DFT results

SiI2 adsorbed on Ni/Si-terminated NiSi(010) (axes b < a < c) by rev-vdW-DF2 -> nearest-neighbour I_ads–Ni_surf distance 2.69 Å, shortest adsorbate-surface Si-Si bond length 2.30 Å, maximum I-Si bond length within the adsorbate 2.60 Å
SiH2I2 adsorbed on bare NiAl(110), coverage 1.08 per nm², intact by r2SCAN+rVV10 (remark: partly dissociated, with a bond stretched by over 18%) -> shortest interfacial I-Ni bond, adsorbate I to substrate Ni 2.64 Å, shortest interfacial Si-Ni bond, adsorbate Si to substrate Ni 2.29 Å, largest Δd(I-Si) on adsorption 0.579 Å, largest Δd(Si-H) on adsorption 0.018 Å
adsorbed cyclo[CH(SiI3)CHCHCHCH] on the Ni-terminated δ-Ni2Si(100) surface (axes b < a < c) by rev-vdW-DF2 -> nearest-neighbour I_ads–Ni_surf distance 2.62 Å, nearest-neighbour C_ads–Ni_surf distance 2.08 Å, maximum I-Si bond length within the adsorbate 2.57 Å, r(Si–C) within the adsorbate 1.89 Å, largest C-C bond length inside the adsorbate 1.52 Å